Simulation summary

BEEF-vdW on rev-vdW-DF2 geometries gives an ordered monolayer of the amine C4H11N (R-NH2 → RNH2*, R = butyl) on unmodified copper (111) (remark: this kind of calculation missed its lab check; at one density or more, not every molecule is bonded to the surface) a packing density with the lowest energy per molecule (out of 3.64, 4.55 and 5.21) of 5.21 molecules/nm².

rev-vdW-DF2 gives an ordered monolayer of the thiol C11H24S (R-SH → RS* + H*, R = undecyl, H* on a surface anion) on clean monoclinic HfO2(001) (remark: this kind of calculation missed its lab check; at one density or more, includes a rearrangement of the surface) a packing density with the lowest energy per molecule (out of 2.53 and 3.79) of 3.79 molecules/nm².

BEEF-vdW on rev-vdW-DF2 geometries gives an ordered monolayer of the phosphonic acid C12H24F3O3P (R-PO(OH)2 → RPO3H* + H*, R = 12,12,12-trifluorododecyl, H* on a surface anion) on bare α-Al2O3(0001) (remark: this kind of calculation missed its lab check; at one density or more, includes a rearrangement of the surface; at one density or more, protons moved, so the layer isn't quite the equation's product) a packing density with the lowest energy per molecule (out of 2.56, 3.41 and 3.83) of 2.56 molecules/nm².

BEEF-vdW on rev-vdW-DF2 geometries predicts that an ordered monolayer of the thiol C4H10S (R-SH → RS* + ½ H2, R = butyl) on bare Ru(0001) (remark: this kind of calculation missed its lab check) has a packing density with the lowest energy per molecule (out of 3.97, 4.54 and 5.29) of 5.29 molecules/nm².